DFT results

compound, system, functional, remark, result
RuO(CH2CHCHCH2)(ads) → Ru(CH2CHCHCH2)(ads) + O(ads) on Ru(10-15) at an O precoverage of 8.9 nm⁻², 1.35 nm² cell, rev-vdW-DF2, "this method missed its lab check on clean surfaces' barriers; the layer rearranges into a higher form than its reference, and a lower one may exist; the search may have missed a lower arrangement of the layer", activation barrier from the adsorbed reactant 1.25 eV; reverse activation barrier from the separately adsorbed products 1.35 eV
the reaction CH3CH(CH2)CH3* → CH3C(CH2)CH3* + H* on Al-terminated θ-CuAl2(001) precovered with 8.2 N per nm², 1.46 nm² cell, optB88-vdW//rev-vdW-DF2, "the same calculation in rev-vdW-DF2 missed its lab check on clean surfaces' barriers; the surface itself rearranges; the layer rearranges into a higher form than its reference, and a lower one may exist; the layer has a lower arrangement that the search missed; the search may have missed a lower arrangement of the layer; may include a further rebuilding of the surface", activation barrier from the adsorbed reactant 0.87 eV
reaction MoHCp2* → MoCp2* + H* on Si-terminated hexagonal MoSi2(10-11), -, r2SCAN+rVV10//rev-vdW-DF2, the same calculation in rev-vdW-DF2 missed its lab check; the surface itself rearranges, activation barrier from the adsorbed reactant 0.34 eV
reaction Rh(acac)(cod)* → Rh(CH3C(O)CHC(CH2)O)(cod)* + H* on Rh(111) precovered with 5.7 CO per nm², "1.57 nm² cell, acac: acetylacetonate, cod: 1,5-cyclooctadiene", r2SCAN+rVV10//rev-vdW-DF2, the same calculation in rev-vdW-DF2 missed its lab check on clean surfaces' barriers; the slab's lower magnetic state isn't used, "activation barrier from the adsorbed reactant 0.42 eV; energy of the transition state less that on the clean surface, both relative to the gas -0.34 eV"
reaction Co(tmeda)Cl2* → Co(CH3N(CH2)CH2CH2N(CH3)CH3)Cl2* + H* on Co/Si-terminated CoSi2(110), tmeda: tetramethylethylenediamine, rev-vdW-DF2, this method missed its lab check, activation barrier from the adsorbed reactant 1.19 eV; energy of the transition state relative to the gas-phase reactant -1.26 eV
"*CH3CH2I → *CH2CH2I + *H on CH2CHCH2*-precovered Ir(111), 2.9 CH2CHCH2* nm⁻²", 1.03 nm² cell, r2SCAN+rVV10//rev-vdW-DF2, "the same calculation in rev-vdW-DF2 missed its lab check on clean surfaces' barriers; the layer rearranges into a higher form than its reference, and a lower one may exist; further bonds break past the saddle", "activation barrier from the adsorbed reactant 0.38 eV; reverse activation barrier from the separately adsorbed products 0.48 eV; energy of the transition state less that on the clean surface, both relative to the gas 0.57 eV"
"*(CH3)2NNH2 → *CH3N(CH2)NH2 + *H on PF3*-precovered Mo(110), 3.6 PF3* nm⁻²", 1.12 nm² cell, optB88-vdW//rev-vdW-DF2, the same calculation in rev-vdW-DF2 missed its lab check on clean surfaces' barriers, "activation barrier from the adsorbed reactant 0.72 eV; energy of the transition state less that on the clean surface, both relative to the gas -0.39 eV"
the reaction CoH(PF3)4* → CoH(PF3)3* + PF3* on Co(0001), -, optB88-vdW//rev-vdW-DF2, the same calculation in rev-vdW-DF2 missed its lab check; it probably has a faster way to split; the saddle is mainly another motion than the bond's breaking, activation barrier from the adsorbed reactant 0.56 eV; energy of the transition state relative to the gas-phase reactant -0.22 eV
Ni(C2H5)Cl* → Ni(C2H4)Cl* + H* on Ni(111), -, r2SCAN+rVV10//rev-vdW-DF2, the same calculation in rev-vdW-DF2 missed its lab check, activation barrier from the adsorbed reactant 0.69 eV
"surface reaction HCO_ads → CH_ads + O_ads on Ti5Si3(0001), Si/Ti termination", -, RPBE//rev-vdW-DF2, the program warned about an electronic state, activation barrier from the adsorbed reactant 0.42 eV
"elementary step AlCl4* → AlCl3* + Cl* on the Al/Cu-terminated η2-CuAl(001) surface, with cell axes ordered b < c < a", -, r2SCAN+rVV10//rev-vdW-DF2, the same calculation in rev-vdW-DF2 missed its lab check, activation barrier from the adsorbed reactant 0.07 eV
reaction CO* → C* + O* on Si-terminated Mo3Si(110) precovered with 3.0 CO per nm², 1.35 nm² cell, optB88-vdW//rev-vdW-DF2, the same calculation in rev-vdW-DF2 missed its lab check on clean surfaces' barriers, "activation barrier from the adsorbed reactant 1.88 eV; reverse activation barrier from the separately adsorbed products 1.34 eV; energy of the transition state less that on the clean surface, both relative to the gas -0.12 eV"
the reaction AlI3* → AlI2* + I* on Al/Ir-terminated IrAl(110) precovered with 2.9 CH2CHCH2 per nm², 1.02 nm² cell, rev-vdW-DF2, this method missed its lab check on clean surfaces' barriers; the saddle has no imaginary mode on a rigid slab, "activation barrier from the adsorbed reactant 0.27 eV; energy of the transition state relative to the gas-phase reactant -2.30 eV; energy of the transition state less that on the clean surface, both relative to the gas 0.93 eV"
"TiF4* → TiF3* + F* on H-precovered, Al-terminated Al3Ti(110) (17.1 H/nm²)", 1.4 nm² cell, RPBE//rev-vdW-DF2, "the layer rearranges into a higher form than its reference, and a lower one may exist; the search may have missed a lower arrangement of the layer", activation barrier from the adsorbed reactant 1.03 eV; energy of the transition state relative to the gas-phase reactant 0.64 eV
the reaction Al(CH3)2F* → Al(CH3)2* + F* on Al/Ru-terminated RuAl(110), -, r2SCAN+rVV10//rev-vdW-DF2, the same calculation in rev-vdW-DF2 missed its lab check; the slab's lower magnetic state isn't used, activation barrier from the adsorbed reactant 0.82 eV; energy of the transition state relative to the gas-phase reactant -1.26 eV
the reaction Si2H6* → SiH3SiH2* + H* on Ni/Si-terminated NiSi(111) precovered with 1.9 dmap per nm², "1.54 nm² cell, dmap: 1-dimethylamino-2-propoxide", RPBE//rev-vdW-DF2, "an adsorbed state may be short-lived; the layer has a lower arrangement that the search missed; the surface itself rearranges; the reactant is unbound in this method, so this means little", activation barrier from the adsorbed reactant 0.03 eV
reaction SiH3N(CH3)2* → SiH2N(CH3)2* + H* on Si-terminated NbSi2(10-12) precovered with 7.8 CH3 per nm², 1.53 nm² cell, r2SCAN+rVV10//rev-vdW-DF2, the same calculation in rev-vdW-DF2 missed its lab check on clean surfaces' barriers; the surface itself rearranges; may include a further rebuilding of the surface; getting through the layer probably has a higher barrier, activation barrier from the adsorbed reactant 0.50 eV; energy of the transition state relative to the gas-phase reactant 0.12 eV
the reaction Al(CH3)I2* → AlI2* + CH3* on Al-terminated D023-ZrAl3(110), -, RPBE//rev-vdW-DF2, -, activation barrier from the adsorbed reactant 0.07 eV; energy of the transition state relative to the gas-phase reactant -0.95 eV
reaction TaH2(NH3)Cp2* → TaH2Cp2* + NH3* on N-terminated ε-TaN(10-11), -, RPBE//rev-vdW-DF2, "an adsorbate's ring lies on the surface, and has nearly left its metal", activation barrier from the adsorbed reactant 0.44 eV
reaction AlCpCl2* → AlCpCl* + Cl* on Al-terminated NiAl(100), -, r2SCAN+rVV10//rev-vdW-DF2, "the same calculation in rev-vdW-DF2 missed its lab check; an adsorbate's ring lies on the surface, and has nearly left its metal", activation barrier from the adsorbed reactant 0.35 eV
H loss from SiH3Cl* to form SiH2Cl* and H* on the Si-terminated (111) facet of C54-type TiSi2 already bearing 8.8 Br adatoms per nm², 1.36 nm² cell, rev-vdW-DF2, "this method missed its lab check on clean surfaces' barriers; the surface itself rearranges; the layer rearranges into a lower form than its reference; the layer has a lower arrangement that the search missed; the barrier may be too high, as the path starts above the reactants' lowest state; counts from the reactant's rearranged layer; the top may be too high, as its layer is in a higher form than the reactant's; the search may have missed a lower arrangement of the layer; may include a further rebuilding of the surface; the layer is metastable", activation barrier from the adsorbed reactant 1.85 eV
bond scission SiCl4* → SiCl3* + Cl* on Ru/Si-terminated CsCl-structure RuSi(110) bearing 3.1 coadsorbed PF3 per nm², 0.97 nm² cell, r2SCAN+rVV10//rev-vdW-DF2, the same calculation in rev-vdW-DF2 missed its lab check on clean surfaces' barriers; DFT didn't follow the whole path, activation barrier from the adsorbed reactant 1.11 eV; energy of the transition state relative to the gas-phase reactant 0.47 eV